Simulation summary

crystal & space group & system & functional & remark & result \\
\hline
LuNbO4 & P2/c & - & DFT (PBEsol) & - & V/N 12 Å³ per atom \\
Pd3AgCoIn & P3m1 & - & SCAN & - & DOS within ~0.2 eV of E$_F$ 1.190 states/eV per atom; spin polarisation of the electronic states near the Fermi level -70.57 %; highest spin moment of any atom 2.168 μ_B \\
Sn3Si7 & R3m & - & DFT (PBEsol) & - & arithmetic mean of the Voigt and Reuss shear moduli 41.19 GPa; Hill-averaged Young's modulus 103.3 GPa; elastic constant C$_{11}$ 125.2 GPa; elastic constant C$_{12}$ 44.13 GPa; elastic constant C$_{13}$ 35.97 GPa; elastic constant C$_{33}$ 148.7 GPa \\
CoCu & Cmmm & - & TPSS & - & DOS within ~0.2 eV of E$_F$ 0.817 states/eV per atom; average Fermi velocity 3.893 10⁵ m/s; spin polarisation of the electronic states near the Fermi level -61.51 %; highest spin moment of any atom 1.653 μ_B \\
CoPdSi$_2$ & No. 4 & -1.2% uniaxial strain along [100] & r2SCAN meta-GGA & - & V/N 12 Å³ per atom \\
SnSi7 & Pmm2 & on the lattice of GeSi7 & DFT (PBEsol) & - & arithmetic mean of the Voigt and Reuss shear moduli 50.69 GPa; Hill-averaged Young's modulus 131.2 GPa; isotropic Poisson ratio (VRH) 0.295; longitudinal sound speed in the polycrystalline material 7.357 km s⁻¹; transverse sound velocity v$_t$ of the polycrystalline aggregate 3.969 km s⁻¹; θ$_D$ from elastic constants 483.2 K \\
MnRuO$_3$ & No. 161 & +2% biaxial strain in the (0001) plane, other dimensions held & DFT (PBE) & doubtful & total energy per atom referenced to zero strain 9.202 meV/atom \\
MgCdPb$_2$O$_4$ & No. 6 & - & DFT (PBE) & - & formation energy per atom -1.4 eV per atom \\
MgCd2ZnS4 & Pm & - & r²SCAN+D4 & - & lowest ω$_{opt}$(Γ) (< 0 if imaginary) 41.62 cm^-1; average high-frequency dielectric constant 4.935; mean long-wavelength refractive index 2.221 \\
rocksalt indium monotelluride & - & -1% uniaxial strain along [001] & DFT (PBE) & - & DOS within ~0.2 eV of E$_F$ 0.502 states/eV per atom; average Fermi velocity 9.197 10⁵ m/s; total energy per atom referenced to zero strain 0.679 meV/atom; stress along the uniaxial loading direction (positive for tension) -0.769 GPa \\
SrCaNb2O6 & P4/mmm & - & SevenNet-0 (machine-learned potential) & - & lowest ω$_{opt}$(Γ) (< 0 if imaginary) -79.00 cm^-1 \\
Hf$_2$ZrS$_6$ & No. 12 & - & PBE+D3(BJ) & without LO-TO splitting & highest-frequency Γ mode without LO–TO splitting 329 cm^-1 \\